Simulation summary

Crystal & Symmetry & Case & Method & Result \\
\hline
double perovskite Ca₂CrSbO₆ & - & - & r2SCAN+U & ρ_calc 5.06 g/cm³ \\
Sc4N2S3 & C2/m & - & DFT (r2SCAN) & static dielectric constant ε0 17.6 \\
Ag3CuF6 & P4/mnc & - & DFT (r2SCAN) & largest atom-resolved magnetic moment 1.05 Bohr magnetons; Js 0.00 T; E(lowest non-FM order) − E(FM) -29 meV per magnetic atom \\
MgMnCl4 & P2/c & double counting: following, kelvin: 600 & PBEsol+DMFT at 600 K & magnetic-ion PDOS normalized to the total DOS at the poorer DMFT gap edge (0 when the gap is absent or determined by a wide band) 47 %; site-averaged persistent magnetic moment μ_Mn in DMFT 4.9 Bohr magnetons \\
beryllium arsenide & P4₂/nmc, no. 137 & - & diffusion Monte Carlo on cohesion (with LDA's fixed nodes) & diffusion Monte Carlo cohesive energy 3.33 eV/atom \\
Br2 Ca2 Pd1 & P3̄m1, no. 164 & - & optB86b-vdW & mean atomic volume 29.0 Å^3/atom \\
Na1 Np1 O4 & C2/m, no. 12 & - & DFT (r2SCAN) & mean atomic volume 14.4 Å^3/atom \\
O1 Se1 Sr1 Zn1 & P6₃mc, no. 186 & - & r2SCANh & calculated E_gap 3.27 eV \\
Ir4 Si7 Zr4 & I4/mmm, no. 139 & - & DFT (r2SCAN) & calculated E_gap 0.00 eV \\
La3 O12 V4 & Pmmm, no. 47 & no spin & DFT-PBE & calculated E_gap 0.00 eV \\
barium hexaselenodiphosphate(IV) & P2₁/c, no. 14 & - & r2SCAN+rVV10 & bulk modulus B0 29 GPa \\
As1 Ir1 La1 O1 & P4/nmm, no. 129 & - & DFT (r2SCAN) & mean atomic volume 18.2 Å^3/atom \\